First-principles data

With DFT-HSE06, we obtain for Mo2ULi2O10 [#2] a theoretical minimum vertical gap between the valence and conduction bands of 4.63 eV, a theoretical Eg^SOC of 4.30 eV and a theoretical Eg^dir (with SOC) of 4.31 eV.

Calculations on NaHfO5P [#15] with DFT-r2SCAN yield a P–O nearest-neighbor distance of 1.54 angstrom, a Hf–O nearest-neighbor distance of 1.98 angstrom and a Na–O nearest-neighbor distance of 2.19 angstrom.

With DFT-HSE06, we obtain for C9H10O4 [#1] a theoretical minimum vertical gap between the valence and conduction bands of 4.40 eV and a theoretical Eg^SOC of 4.02 eV.

With r²SCAN+rVV10, we obtain for La4Sb2PN2 [#12] a C11 of 63.6 GPa, a C12 of 25.6 GPa, a C13 of 17.4 GPa, a C22 of 94.1 GPa, a C23 of 44.5 GPa and a C33 of 66.3 GPa.

Calculations on Ir2CoMo [#63] with DFT-r2SCAN yield a formation enthalpy of -0.24 eV atom⁻¹.

Calculations on RuNiHf2Sb2 [#122] with DFT-r2SCAN yield an electron DOS effective mass of 1.1 m_e, a conduction band effective density of states Nc at 300 K of 3.1e+19 cm⁻³, an energy difference between the first and second conduction bands of 0.00 eV, a mh of 0.67 m_e, a hole density-of-states effective mass of 0.62 m_e and an effective density of states in the valence band at 300 K of 1.2e+19 cm⁻³.

With DFT-HSE06, we obtain for PuYNBr3 [#12] a theoretical minimum vertical gap between the valence and conduction bands of 2.38 eV.

With DFT-r2SCAN, we obtain for Ga8Ni6Si [#148] an imaginary part of the interband dielectric function at 3 eV of 14 and an imaginary part of the interband dielectric function at 5 eV of 12.

With DFT-r2SCAN, we obtain for Zn3Pd2Ni [#164] a volume-specific absorption cross-section σ_abs/V of a small sphere in H₂O (400–700 nm) of 24 μm²/μm³ and a volume-specific absorption cross-section σ_abs/V of a small sphere in H₂O (700–1350 nm) of 5.9 μm²/μm³.

With DFT-r2SCAN, we obtain for Zr2NbAu [P4/mmm] a C11 of 169 GPa, a C12 of 136 GPa, a C13 of 108 GPa, a C33 of 161 GPa, a C44 of 59.0 GPa and a C66 of 45.4 GPa.

With r²SCAN+rVV10, we obtain for RbCu2SnCl8 [P-1] a separation of the two highest valence bands in the VBM spin channel of 0.26 eV.

Calculations on the 121Sb Mössbauer spectrum of Sb(SO4)(OH)·H2O [P21/c] with r²SCAN+rVV10 yield a Sb Mössbauer isomer shift with respect to InSb of -8.00 mm/s, a Sb Mössbauer quadrupole coupling constant e²qQ of 13.27 mm/s, an electric field gradient (EFG) Vzz at antimony nuclei of -30.3 ×10²¹ V/m² and a Sb quadrupolar asymmetry parameter ηQ of 0.10.